Task: estimate the r²SCAN+SOC result for the (11-20) surface of Zr2GaN (space group R3m) (9.7 Å film) (remark: doubtful: it includes the strain energy of another functional's geometry).
Answer: γ_surf 1.8 J/m^2

In the lab, Ag (Fm-3m) shows a mean surface energy of 1.14 J/m².
Q: What does PBEsol give for Ag(311) (space group Fm3̄m, no. 225) (12.2 Å slab)?
A: The γ_surf is 1.2 J/m^2.

Q: What does HISS give for Y₂LuScO₆(010) (space group P2₁/c, no. 14) (5.5 Å slab) (remark: doubtful: it includes the strain energy of another functional's geometry)?
A: The γ_surf is 1.5 J/m^2.

Task: estimate the PBEsol+D3(BJ) result for the (100) surface of Cd2SeTe (space group P4/nmm) (4.2 Å film) (remark: doubtful: it includes the strain energy of another functional's geometry).
Answer: γ_surf 0.6 J/m^2

Q: What does optB88-vdW give for ScAuAg(100) (space group P4/nmm, no. 129) (5.3 Å slab) (remark: doubtful: it includes the strain energy of another functional's geometry)?
A: The γ_surf is 1.7 J/m^2.

Q: What does PET-OMat-S (machine-learned potential) give for Pb₂CdTe₃(001) (space group Immm, no. 71) (19.9 Å slab)?
A: The γ_surf is 0.3 J/m^2.

Task: estimate the r²SCAN result for HfAu₄Ga(100) (space group Cmmm, no. 65) (4.9 Å slab).
Answer: γ_surf 0.9 J/m^2

Task: estimate the HSE06 result for Y₃AgZn₂(101) (space group P4/mmm, no. 123) (6.7 Å slab) (remark: doubtful: it includes the strain energy of another functional's geometry).
Answer: γ_surf 1.4 J/m^2

Q: What does PBEsol give for Ti₂WRu(110) (space group P4/mmm, no. 123) (6.5 Å slab)?
A: The γ_surf is 2.9 J/m^2.

Q: What does PBEsol give for IrCo₃(112̄0) (space group P6̄m2, no. 187) (5.2 Å slab)?
A: The γ_surf is 2.9 J/m^2.

Task: estimate the N12 result for ordered Hg₀.₄Zn₀.₆Se₀.₂Te₀.₈(112̄0) (space group R3m, no. 160) (8.7 Å slab) (remark: doubtful: it includes the strain energy of another functional's geometry).
Answer: γ_surf 0.1 J/m^2

Q: What does PBEsol give for the (11-20) surface of IrCo2Ni (space group P-6m2) (3.9 Å film)?
A: The γ_surf is 2.9 J/m^2.